We ran transition-state theory on RPBE with r²SCAN+rVV10's prefactor on a single chromium atom on the (110) face of copper (remark: the same calculation in r2SCAN+rVV10 missed its lab check on barriers; the prefactor is assumed, and may be tenfold off) and found that its k_ex per path, adatom ↔ surface atom (T = 25 °C) is 1.6e+08 s⁻¹, its k_ex per path, adatom ↔ surface atom (T = 100 °C) is 1.1e+09 s⁻¹, its k_ex per path, adatom ↔ surface atom (T = 250 °C) is 9.3e+09 s⁻¹ and its k_ex per path, adatom ↔ surface atom (T = 400 °C) is 3.1e+10 s⁻¹.